Crystal, Space group, System, Functional, Result
AlKTe₂, No. 15, -, r2SCAN meta-GGA, calculated band gap 2.6 eV
Au₂BaO₄, No. 69, without spin polarization, r2SCAN+rVV10, calculated least direct gap 2.03 eV
Fe₃Li₅Si₂O₁₀, No. 5, -, r2SCAN+U, largest atomic moment 3.91 μB; magnetisation 0.34 T; lead of parallel spins over the best other order -45.9 meV per magnetic atom
Ag₃TlO₃, No. 189, -, r2SCAN meta-GGA, density 8.14 g/cm³; energy above competing phases 187 meV/atom; cohesive energy 2.94 eV/atom; states at Fermi level 0.31 per eV per atom
rhodium monotelluride (RhTe), No. 194, -, r2SCAN meta-GGA, shear modulus 38 GPa; Young's modulus 104 GPa
AlIn₂LiCl₆, No. 225, -, r2SCAN+rVV10, formation energy -1.6 eV per atom
IrOsTi₆, No. 200, -, DFT (PBE), calculated band gap 0.0 eV
CsAgCl2, I4/mcm, -, r2SCAN+rVV10, density 4.04 g/cm³; energy above competing phases 42 meV/atom; cohesive energy 3.12 eV/atom
TiBaLi₂Se₄, No. 70, -, DFT (PBE), density 3.93 g/cm³; cohesive energy 4.00 eV/atom
boron suboxide (B₆O), No. 166, -, r2SCAN meta-GGA, formation energy -0.8 eV per atom
MgNiAl2, Cmcm, -, DFT (PBE), net magnetic moment 0.0 μB per atom
Be₄NaRb₃As₄, No. 8, -, r2SCAN+rVV10, density 3.38 g/cm³; cohesive energy 3.13 eV/atom
NbS₂I₂, No. 2, -, HSEsol, calculated band gap 2.2 eV
PaIn₂F₇, No. 15, -, r2SCAN meta-GGA, net magnetic moment 0.0 μB per atom
Mn₃Se₄, No. 227, -, r2SCAN meta-GGA, volume 22 Å³ per atom
MnCuI₃, No. 20, -, r2SCAN+rVV10, net magnetic moment 0.0 μB per atom